With r2SCAN+rVV10, we obtain for a free-standing (-111) film of 6 cation layers cut from monoclinic (P21/c) ZrO2 (bare, doped with 1 Sr for Zr and 1 O vacancy per 44 Å² cell, dopants in the middle layers) (remark: not checked against measurements) an E_sol (from rock-salt SrO, releasing m-ZrO2) of 1.532 eV per Sr and a magnitude of the change in the vacuum-level step ΔE_vac due to doping of 0.04 eV.